When the (331) surface of InCu<sub>4</sub>Ca in #216 is calculated with PBEsol, the surface energy is 1.37 J/m2.
We ran r2SCAN on the (11-1) surface of SnZnSbP in #9 and found that its surface energy is 0.61 J/m2.
We ran r2SCAN+rVV10 on the (103) surface of MgIn<sub>2</sub>Te<sub>4</sub> (magnesium indium telluride) in #82 and found that its surface energy is 0.52 J/m2.
When the (001) surface of Al<sub>6</sub>Pd<sub>5</sub> in #71 is calculated with r2SCAN, the surface energy is 1.34 J/m2.
We ran r2SCAN on the (01-12) surface of CoFe<sub>6</sub>Si in #166 and found that its surface energy is 2.56 J/m2.
When the (001) surface of GaCuSeS in #25 is calculated with r2SCAN, the surface energy is 0.44 J/m2.
We ran r2SCAN+rVV10 on the (112) surface of CaBe2Ge2-type Ir<sub>2</sub>GdSi<sub>2</sub> and found that its surface energy is 2.01 J/m2.
We ran r2SCAN+rVV10 on the (110) surface of Ba2SrSb2 in P21/c (remark: perhaps lowered by a distortion) and found that its surface energy is 0.60 J/m2.